Simulation summary

r2SCAN+rVV10 gives monoclinic K<sub>2</sub>SiS<sub>3</sub> (space group C2/m, monoclinic) an electrons per atom (filled shells, K 3p) of 6.0, a band centre from the valence band top (filled shells, K 3p) of -12.76 eV, an electrons per atom (filled shells, Si 3p) of 2.2, an electrons per atom (filled shells, S 3p) of 4.9 and a band centre from the valence band top (filled shells, S 3p) of -1.71 eV.
r2SCAN predicts that Cs2PoOF4 (space group Cmcm) has an electrons per atom (filled shells, F 2p) of 5.7 and a band centre from the valence band top (filled shells, F 2p) of -2.62 eV.
r2SCAN+rVV10 gives Co2MnNb4Se12 (space group C2/m) an electrons per atom (filled shells, Co 3d) of 7.8, a band centre from the Fermi level (filled shells, Co 3d) of -1.93 eV, an electrons per atom (filled shells, Mn 3d) of 5.4, a band centre from the Fermi level (filled shells, Mn 3d) of -3.22 eV, an electrons per atom (filled shells, Nb 4d) of 4.1 and an electrons per atom (filled shells, Se 4p) of 4.3.
r2SCAN gives orthorhombic Y<sub>3</sub>Co<sub>4</sub>Ge<sub>4</sub> (space group Immm, orthorhombic) an electrons per atom (filled shells, Y 4d) of 2.2, a band centre from the Fermi level (filled shells, Y 4d) of -2.63 eV, an electrons per atom (filled shells, Co 3d) of 7.8, a band centre from the Fermi level (filled shells, Co 3d) of -2.27 eV, an electrons per atom (filled shells, Ge 4s) of 1.4 and a band centre from the Fermi level (filled shells, Ge 4s) of -9.06 eV.
r2SCAN predicts that Ti2Ni2Sb (space group P4/mbm) has an electrons per atom (filled shells, Ti 3d) of 3.0, a band centre from the Fermi level (filled shells, Ti 3d) of -2.20 eV, an electrons per atom (filled shells, Ni 3d) of 8.9, a band centre from the Fermi level (filled shells, Ni 3d) of -2.46 eV, an electrons per atom (filled shells, Sb 5s) of 1.6 and a band centre from the Fermi level (filled shells, Sb 5s) of -10.83 eV.
r2SCAN+rVV10 gives C16H10O2S (space group P-1) an electrons per atom (filled shells, S 3p) of 3.8 and a band centre from the valence band top (filled shells, S 3p) of -2.90 eV.
r2SCAN+U gives PbMnO(BO3) (space group Pnma) an electrons per atom (filled shells, B 2p) of 1.0, a band centre from the valence band top (filled shells, B 2p) of -5.79 eV, an electrons per atom (filled shells, O 2p) of 5.0 and a band centre from the valence band top (filled shells, O 2p) of -4.31 eV.
r2SCAN predicts that monoclinic Ba<sub>3</sub>SiO<sub>3</sub>(PO<sub>4</sub>)(OH) (space group C2, monoclinic) has an electrons per atom (filled shells, P 3p) of 1.0, a band centre from the valence band top (filled shells, P 3p) of -4.64 eV, an electrons per atom (filled shells, O 2p) of 5.2 and a band centre from the valence band top (filled shells, O 2p) of -2.14 eV.